vdW-DF2 gives methanol on clean Ni(111) (molecular adsorption, coverage 1.20 nm⁻²) a shortest bond from adsorbate O to surface Ni of 2.21 Å.